First-principles data

compound	system	method	remark	energy of the molecule beside the bond before it reacts (relative to the free gas and the empty glass) [eV]
hydrogenated amorphous silicon carbonitride (SiCN:H) with 39% H (modelled as Si36N22C28H54)	reaction Si-H + HBr → Si-Br + H2 of one molecule with one Si-H bond, at one 1.5 Å bond picked for a low transition state, with the attacked Si bonded to 1 H, 1 N and 2 C, and the leaving H to 1 Si	r2SCAN on r2SCAN+rVV10 geometries	not checked against measurements; the glass is a bond-switching model	-0.08
non-crystalline SiO2	reaction Si-O + NH3 → Si-NH2 + H-O of one molecule with one Si-O bond, attack at the Si of one SiO4 unit, 1.61 Å bond taken as typical, leaving O shared by 2 Si with a bridging angle of 158°	r2SCAN on r2SCAN+rVV10 geometries	not checked against measurements; a learned potential made the glass; other bonds change too	-0.41